Formula & Symmetry & Method & Calculated least direct gap [eV] & Calculated band gap with spin-orbit coupling [eV] \\
\hline
TlKS$_3$ & Cmc2$_1$ & HSE06 & 1.72 & 1.44 \\